First-principles data

MoOS in R3m, rhombohedral
functional: r²SCAN+rVV10
D$_{calc}$: 5.63 g/cm³
ΔE vs. competing phases: 135 meV per atom
cohesive energy E$_c$: 5.41 eV atom⁻¹

Dy$_3$O$_4$F in R$\bar{3}$m, rhombohedral
functional: r²SCAN
shear modulus μ: 60 GPa
modulus of elasticity in tension: 159 GPa